LuSF (space group R3̄m)
functional: HSE
calculated minimum vertical band gap: 4.352 eV

Mg₂Pb₂SnS₅(112̄0) surface (space group R3̄m), 3.9 Å thin film
functional: r²SCAN
calculated minimum vertical band gap: 2.517 eV

InGaAl2N4 (space group C2/m)
functional: HISS
calculated minimum vertical band gap: 4.191 eV

Y2Sc3GaN6 (space group C2/m), (100) surface, 6.9 Å film
functional: HISS
calculated minimum vertical band gap: 2.359 eV

TlCuZrSe3 (space group Cmcm), (110) surface, 7.4 Å film
functional: DFT-LDA
calculated minimum vertical band gap: 1.167 eV

Hf₂ZrTiSe₈ (space group C2/m), sheet, 3-layer-thick film
functional: HSE12s
calculated minimum vertical band gap: 0.793 eV

NaO₃Cl(001) surface (space group P2₁3), 9.9 Å thin film
functional: HISS
calculated minimum vertical band gap: 7.752 eV

SrHSBr (space group P63mc), (11-20) surface, 11.7 Å film
functional: HSE12s
calculated minimum vertical band gap: 4.776 eV

SrW₂O₆ (space group C2/m)
functional: HSE
calculated minimum vertical band gap: 2.627 eV

MgCd₂Zn₂S₅(010) surface (space group Cm), 3.9 Å thin film
functional: HISS+SOC
calculated minimum vertical band gap: 4.111 eV

CaLa₂HfO₆(010) surface (space group P2₁/c), 11.9 Å thin film
functional: r²SCAN
calculated minimum vertical band gap: 3.917 eV

Cs₂BaI₄(010) surface (space group C2/m), 10.2 Å thin film
functional: r²SCAN
calculated minimum vertical band gap: 4.098 eV

Mg2Cd3STe4 (space group R3m), (11-20) surface, 4.5 Å film
functional: r²SCAN
calculated minimum vertical band gap: 2.840 eV

HBiSe₂O₆ (space group Cc), sheet, 3-layer-thick film
functional: HSEsol+SOC
calculated minimum vertical band gap: 3.849 eV
mh* (harmonic average over directions): 2.051 m0

CaBiO₂I(110) surface (space group Cmcm), 15.7 Å thin film
functional: GGA-PBEsol
calculated minimum vertical band gap: 2.940 eV

Li₂BaSrSb₂(112̄0) surface (space group P3̄m1), 12.1 Å thin film
functional: HISS
calculated minimum vertical band gap: 1.720 eV